First-principles data

formula, symmetry, functional, result
ordered W0.75Mo0.25SeS, P3m1, r2SCAN+rVV10, "electrons per atom (filled shells, S 3p) 4.3; band centre from the valence band top (filled shells, S 3p) -4.33 eV"
Ba3Sr2InAl5, P-6m2, DFT-r2SCAN, "electrons per atom (filled shells, Al 3p) 2.6; band centre from the Fermi level (filled shells, Al 3p) -2.30 eV"
KMnP, P4/nmm, r2SCAN+rVV10, "electrons per atom (filled shells, K 3p) 6.0; band centre from the valence band top (filled shells, K 3p) -14.96 eV; electrons per atom (filled shells, Mn 3d) 5.5; band centre from the valence band top (filled shells, Mn 3d) -2.88 eV; electrons per atom (filled shells, P 3p) 4.6; band centre from the valence band top (filled shells, P 3p) -2.55 eV"
CaBi2O4, C2/m, DFT-r2SCAN, "electrons per atom (filled shells, Bi 6s) 1.7; band centre from the valence band top (filled shells, Bi 6s) -8.25 eV; electrons per atom (filled shells, Bi 6p) 1.5; band centre from the valence band top (filled shells, Bi 6p) -3.15 eV; electrons per atom (filled shells, O 2p) 5.1; band centre from the valence band top (filled shells, O 2p) -2.02 eV"
ZrPd6Al, P4/mmm, DFT-r2SCAN, "electrons per atom (filled shells, Zr 4d) 2.8; band centre from the Fermi level (filled shells, Zr 4d) -3.03 eV; electrons per atom (filled shells, Pd 4d) 9.3; band centre from the Fermi level (filled shells, Pd 4d) -2.94 eV; electrons per atom (filled shells, Al 3p) 1.9; band centre from the Fermi level (filled shells, Al 3p) -3.99 eV"
Sr2GaRuO6, C2/m, DFT-r2SCAN, "electrons per atom (filled shells, O 2p) 5.0; band centre from the valence band top (filled shells, O 2p) -2.88 eV"
Li3Sb, Fm-3m, DFT-r2SCAN, "electrons per atom (filled shells, Sb 5s) 1.6; band centre from the valence band top (filled shells, Sb 5s) -8.83 eV; electrons per atom (filled shells, Sb 5p) 4.9; band centre from the valence band top (filled shells, Sb 5p) -1.97 eV"
NaSr2ReO6, P2_1/c, DFT-r2SCAN, "electrons per atom (filled shells, Re 5d) 3.8; band centre from the valence band top (filled shells, Re 5d) -4.57 eV; electrons per atom (filled shells, O 2p) 5.0; band centre from the valence band top (filled shells, O 2p) -1.79 eV"